Simulation summary

compound; case; functional; remark; stable charge with the Fermi level at the VBM of In0.5Ga0.5As [e]; stable charge with the Fermi level at the CBM of In0.5Ga0.5As [e]
vacancy on the Ga site near the interface of Al2O3 and As-terminated In0.5Ga0.5As (001); depth 2.4 Å in In0.5Ga0.5As from interface 2, the lower (001) In0.5Ga0.5As face, As-terminated, in contact with Al2O3, bonded to 4 As; HISS; "one site in one model; shallow levels aren't counted; the defect moves or rebonds away from this site"; 3; 1